RPBE gives Ru-site W in the Σ5 (210)/[001] symmetric tilt GB of RuAl with the CsCl structure (areal solute density 0.84 atoms/nm²) (remark: not checked against measurements) a ΔE_seg, most stable site, referenced to the like site in bulk RuAl (negative for binding) of -1.75 eV.